First-principles data

- hexagonal perovskite Ba5Nb4O15, scandium on the barium site (site 3 of 3), 1-in-5 replacement: PBEsol calculated maximum gap around the Fermi energy 2.404 eV, calculated energy gap between occupied and unoccupied states 0.000 eV [measured: undoped Ba5Nb4O15 (layered perovskite, P-3m1): band gap = 3.85 eV]
- trigonal HfSn3S3Se5 [P3m1], antimony on the sulfur site (site 3 of 3), 1-in-9 replacement: mTASK calculated maximum gap around the Fermi energy 0.323 eV, calculated energy gap between occupied and unoccupied states 0.000 eV